1. In5N4As in I-4m2: PET-OMAD-S (machine-learned potential) average volume per atom 17.6 Å³ per atom
2. Sr2AgMg in P4/mmm: DFT-r2SCAN (remark: doubtful) mean carrier speed at the Fermi energy 4.126 10⁵ m/s, c-axis unscreened plasma energy 4.342 eV